Calculated properties

According to DFT (PBEsol), the band of the O-H stretch of weakly hydrogen-bonded OH bonded to Si (the higher in wavenumber of 2 such; 2 modes per cell) at the reacting site before the step O-SiMe3* + MoO2Cl2 → O-MoO2Cl* + SiMe3Cl (earlier: SiMe3(NMe2) binds at O-H and loses NMe2 as HNMe2) on α-cristobalite SiO2(101) with 4.9 single silanols per nm² (1.6 nm² cell) has a mean bond distance of the stretching bonds of 0.980 Å.